Q: What does rev-vdW-DF2 give for solid Mn2(C7H12N3)2(C5H5)2 (C7H12N3 has SMILES C1CN=C2[N-]CCCN2C1) (molecular crystal, space group P-1, 1 formula unit per primitive cell) (remark: the crystal's bond lengths may be wrong, to judge by measurements)?
A: The shortest intermolecular manganese–carbon contact distance is 4.16 Å.